DFT results

crystal	symmetry	system	method	remark	result
Pd9Ag2Au	No. 164	-	r2SCAN	-	density ρ 12.26 g cm⁻³; average nearest-neighbour interatomic distance 2.792 angstrom; cell length a 5.586 angstrom; unit-cell parameter c 6.868 angstrom; mean Ag–neighbor distance (12 nearest neighbors) 2.797 angstrom; mean Au–neighbor distance (12 nearest neighbors) 2.796 angstrom
Hg2CuTi-type Ti2CoGa	-	-	WC	doubtful: it includes the strain energy of another functional's geometry	E_form -0.29 eV per atom
AuSiAs	No. 160	+3% strain along the [11-20] axis, no transverse cell relaxation	r2SCAN	-	calculated band gap 0.93 eV
Mg2SSe	No. 166	-	PBEsol	-	atomic volume 18.7 A^3/atom
Lu2CuAu	No. 225	using the Y2CuAu cell parameters	r2SCAN	-	density of states within about 0.2 eV of the Fermi energy 0.534 states/eV per atom; Fermi-surface average of vF 5.572 10⁵ m/s
HfMo2N	No. 65	using the HfTi2N cell parameters	HSE03	-	calculated band gap 0.00 eV
MgLu2GeO6	R3	+2.4% biaxial strain in the (0001) plane	PBEsol	-	lowest zone-center optical phonon frequency (negative if imaginary) 115.7 cm-1; mean clamped-ion dielectric constant 4.253; direction-averaged n(0) 2.062; birefringence Δn (ne − no) -0.059
AlB3N4	No. 115	-	r2SCAN	without LO-TO splitting	highest-frequency Γ mode without LO–TO splitting 1183 cm-1
Hf2Ti2SSe7	No. 156	+2% (0001) biaxial strain	optB86b-vdW	-	atomic volume 23.4 A^3/atom
In3AlAs2P2	No. 156	-	r2SCAN	-	atomic volume 25.7 A^3/atom
IrAg2CuAl4	No. 156	-	r²SCAN+rVV10+SOC	doubtful: it includes the strain energy of another functional's geometry	E_form -0.27 eV per atom
Mo6RuCo	No. 200	using the V6RuCo cell parameters	r2SCAN	-	calculated band gap 0.00 eV
Sr3Ag2Cd2P4	No. 164	-	HSE06	-	c33 87.17 GPa; c44 33.71 GPa; Poisson's ratio (Voigt–Reuss–Hill average) 0.233; polycrystalline longitudinal sound velocity 4.566 km/s; S-wave velocity of the polycrystalline material 2.693 km/s; Debye temperature ΘD from the average sound velocity 309.3 K
Al3PAs2	No. 44	-1.5% (001) biaxial strain	HSE06	-	calculated minimum vertical band gap 2.253 eV
Ba2CdH6	No. 164	-	PBEsol	doubtful	mean clamped-ion dielectric constant 6.180; direction-averaged n(0) 2.486
NaAuP2	No. 8	-	r2SCAN	doubtful: it relaxed to a cell whose proportions differ from the given one's by over 8%	calculated band gap 0.30 eV